DFT results

Formula, Symmetry, System, Method, Remark, Result, measured
Mo10Si5P, C2, "neutral Mo vacancy (15-fold site), 32-atom cell", HSE06, -, mean density of states in a window of roughly ±0.4 eV centred on E_F 0.472 states/eV per atom, -
TiV₂MoN₄, #156, "v_N⁰ (next to 3 Mo and 3 V), 32-atom cell, μ_i = μ_i(pure element)", r²SCAN, -, energy of formation 2.85 eV, -
Sn₃GeO₈, #71, "(001) slab, slab thickness = 10.0 Å", PBEsol, -, IP 7.22 eV, -
CoAu2Cu3Sn6, P3m1, -, HISS, -, mean density of states in a window of roughly ±0.4 eV centred on E_F 0.332 states/eV per atom, -
Zr8Si, I4/mmm, -, PET-OMat-S (machine-learned potential), -, heat of formation -0.14 eV per atom, -
Sc6RuCo, I4/mmm, "neutral Co vacancy, 32-atom cell", PBEsol, doubtful, net spin magnetization integrated over the cell 1.173 μB, -
MnFe6Ni7, P4/mmm, -, PBEsol, -, mean density of states in a window of roughly ±0.4 eV centred on E_F 0.954 states/eV per atom; spin polarization around the Fermi energy -3.85 %; shear modulus (VRH average) 109.0 GPa; Hill Young's modulus E_H 279.1 GPa; elastic modulus C11 406.4 GPa; elastic modulus C12 50.39 GPa, -
InAl₃P₂Sb₂, #5, -, HSE06, -, hole effective mass (harmonic mean over directions) 0.261 m_0, -
BaRuZnP, #129, "(100) slab, slab thickness = 5.9 Å", HSE06, -, work function Φ 3.09 eV, -
Nb₂TiSe₆, -, "P_Se (next to 1 Nb and 2 Ti) in a sheet, 1/18 substitution", r2SCAN-L, -, work function Φ 5.04 eV, -
BaVN₃, #63, -, PBEsol, -, heat of formation -0.98 eV per atom, -
Pt, #194, "(0001) slab, slab thickness = 11.5 Å", HSE06, -, calculated bandgap energy 0.00 eV, "bulk Pt (phase not stated): band gap = 0 eV (a metal, no gap)"
InGa₂AlO₆, #148, "(112̄0) slab, slab thickness = 5.2 Å", PBEsol, -, calculated bandgap energy 2.08 eV, -
CoIrPt₄Al₈, #12, -, MACE-MPA-0 (machine-learned potential), -, polycrystalline transverse sound velocity 2.769 km s⁻¹; θ_D from the mean sound velocity 372.1 K, -
MnCoSn4, I422, -, PBEsol, -, magnetization M 0.42 μB/atom, -
orthorhombic CsAgCl₂, -, -, HSE06, -, calculated minimum direct band gap 4.057 eV, -
In₄GaNAs₄, #82, -, PET-OMat-S (machine-learned potential), -, volume per atom 25.1 A^3/atom, -
Pd₈Au₃, #12, "(001) slab, slab thickness = 9.7 Å", SG4, doubtful: it includes the strain energy of another functional's geometry, surface energy 1.82 J/m^2, -
RuIr4Co3, P4/mmm, "(110) surface, 3.7 Å film", PBEsol+DMFT, -, largest long-lived d-shell local moment in the paramagnetic state 1.194 μB; largest instantaneous d-electron local moment 1.783 μB; QP mass enhancement 2.239, -
Sc6Sb5Se, C2/m, "neutral O interstitial, 36-atom cell", MS0, -, mean density of states in a window of roughly ±0.4 eV centred on E_F 0.197 states/eV per atom, -
Ag₄InBi, #216, -, HSE06, -, calculated HOMO-LUMO gap 0.000 eV, -
Cu₃AgSi₂Se₆, #1, -, PBEsol, -, heat of formation -0.25 eV per atom, -
NbWAlC, P-3m1, "Ge substituting for Al, 1 in 8", HSE06, -, mean density of states in a window of roughly ±0.4 eV centred on E_F 0.344 states/eV per atom, -
La2Au3AgSi4, P-4m2, "neutral Si vacancy (site 2 of 3), 30-atom cell", r²SCAN, -, mean density of states in a window of roughly ±0.4 eV centred on E_F 0.342 states/eV per atom, -